Simulation summary

Task: estimate the HSE06 result for the C interstitial near the SiO2/4H-SiC(1-100) interface (4H-SiC side of interface 1, 2.4 Å deep, C_1Si_2 in the +2 state, C_1Si_3 in the -2 state) (remark: one site in one model; shallow levels aren't counted; the defect moves or rebonds away from this site; its depth differs with its charge).
Answer: favoured charge state with the Fermi energy at the 4H-SiC VBM 2 e and equilibrium charge state at EF = EC in 4H-SiC -2 e

Q: What does r2SCAN give for a free-standing 1.3 nm thick (0001) film of TaN in P-6m2 (9 atomic layers, both faces Ta-terminated, with 6.7 H atoms/nm² adsorbed in an ordered layer on the top face, 300 K, current along [11-20]) (remark: not checked against measurements; a slightly lower magnetic state may exist; for the clean film: magnetic here, unlike the bulk, perhaps spuriously; for the clean film: functionals differ widely on its moments; for the clean film: not relaxed again in its lowest spin state; for the clean film: another spin state competes)?
A: The ballistic conductance relative to the clean film along the same crystal direction is 0.749.

Task: estimate the DD-RSH-CAM result for a vanadium atom occupying a Si lattice site in silicon carbodiimide nitride in Aea2 (remark: the carriers may be the host's own; a charge may not be stable; this method missed its lab check).
Answer: q_min (lowest stable charge state) -2 e

Task: estimate the r²SCAN+rVV10 result for the band of the Si-N stretch of NH2 bonded to Si (mixed with the wag of NH2 bonded to Si; the lower in wavenumber of 2 such; one mode per cell) at the reacting site before the step N-H* + SiMe3(NMe2) → N-SiMe3* + HNMe2 on Si3N4 (amorphous, surface NH2: 4.3 nm⁻², surface NH: 4.3 nm⁻²) (simulation cell of 1.2 nm²) (remark: one small patch, and a learned potential made the glass).
Answer: mean bond length ⟨r⟩ of the stretching bonds 1.737 Å, longitudinal interatomic force constant (Cartesian IFC) of the bond 18.9 eV/Å² and share of the assigned vibration in the band 49 %

Task: estimate the PBEsol at r²SCAN's lattice result for a N atom occupying an As lattice site adjacent to interstitial H in zinc-blende gallium arsenide in F-43m (charge 0, C3v symmetry, local vibrational mode: the 2nd highest of 4, a bend or wag of H across its bond to N, 2-fold degenerate).
Answer: harmonic wavenumber for a supercell of 64 lattice sites with single-k-point sampling 909 1/cm

Q: What does HISS + one-dimensional multiphonon theory with HSE06 coupling give for C on La's site in hexagonal La2O3 in P-3m1 (net spin 0 μB at charge -1 and 1 μB at charge -2, in a metastable form at charge -1) (remark: it has rearranged away from the named sites; one charge is never the lowest (negative U); the same atoms are lower as another defect; from an extrapolated curve; such values missed their lab check badly, and real capture can be far faster)?
A: The direct multiphonon electron capture cross-section at 300 K, charge state -1 is 4.2e-16 cm².

Task: estimate the HSE06 at r²SCAN's lattice result for an Al atom occupying a Ga lattice site adjacent to a B atom occupying a Ga lattice site in wurtzite gallium nitride in P63mc (charge +1, Cs symmetry, local vibrational mode: the highest of 10 found about its light atoms) (remark: further local modes may be missing).
Answer: ν_harm 945 1/cm

Task: estimate the binary-encounter-Bethe (BEB) theory on G0W0 levels//ωB97X-D3(BJ) result for gaseous Al(SiH3)3 (name: tris(silyl)aluminium) (remark: not checked against measurements).
Answer: electron energy at the ionization cross section maximum 54 eV